First-principles data

* VNiGe (Pnma): r2SCAN net spin moment 0.0 μB/atom